[r2SCAN meta-GGA] Zr2Au3Al4 (Cmce): optical dielectric constant (real part, 633 nm) = 2.0, imaginary part of the relative permittivity at 633 nm = 17
[r2SCAN meta-GGA] Ca₅PdAg₂ (#55): optical dielectric constant (real part, 633 nm) = -10, imaginary part of the relative permittivity at 633 nm = 7.6
[r2SCAN meta-GGA] SrScAsH₂ (#63): optical dielectric constant (real part, 633 nm) = 11, imaginary part of the relative permittivity at 633 nm = 3.9
[r2SCAN+rVV10] Pd3Au3Te8 (R-3m): optical dielectric constant (real part, 633 nm) = -1.1, imaginary part of the relative permittivity at 633 nm = 13
[r2SCAN+rVV10] La₃YAs₄ (#65): optical dielectric constant (real part, 633 nm) = 8.2, imaginary part of the relative permittivity at 633 nm = 8.9
[r2SCAN meta-GGA] Ni4Ag2Si7 (C2/m): optical dielectric constant (real part, 633 nm) = 4.5, imaginary part of the relative permittivity at 633 nm = 19
[r2SCAN+rVV10] Ca3AgSn3Bi2 (P-62m): optical dielectric constant (real part, 633 nm) = -0.24, imaginary part of the relative permittivity at 633 nm = 14
[r2SCAN meta-GGA] CaWB₄ (#191): optical dielectric constant (real part, 633 nm) = -0.97, imaginary part of the relative permittivity at 633 nm = 13
[r2SCAN meta-GGA] MgZrNiPt (#216): optical dielectric constant (real part, 633 nm) = -0.24, imaginary part of the relative permittivity at 633 nm = 11
[r2SCAN+rVV10] La3As2Se (Immm): optical dielectric constant (real part, 633 nm) = 9.5, imaginary part of the relative permittivity at 633 nm = 3.9
[r2SCAN meta-GGA] La₆CuZn₅ (#71): optical dielectric constant (real part, 633 nm) = -3.2, imaginary part of the relative permittivity at 633 nm = 20
[r2SCAN meta-GGA] Ca₄PdAu₃ (#25): optical dielectric constant (real part, 633 nm) = -4.4, imaginary part of the relative permittivity at 633 nm = 12
[r2SCAN meta-GGA] MgPd₄Au₃ (#139): optical dielectric constant (real part, 633 nm) = -7.0, imaginary part of the relative permittivity at 633 nm = 16
[r2SCAN meta-GGA] Tb₂Ni₂Sn (#71): optical dielectric constant (real part, 633 nm) = -1.5, imaginary part of the relative permittivity at 633 nm = 20
[r2SCAN meta-GGA] Sc₂Hf₃TiN₆ (#12): optical dielectric constant (real part, 633 nm) = -8.4, imaginary part of the relative permittivity at 633 nm = 2.8
[r2SCAN meta-GGA] MgAg₂Ga₃ (#65): optical dielectric constant (real part, 633 nm) = -33, imaginary part of the relative permittivity at 633 nm = 16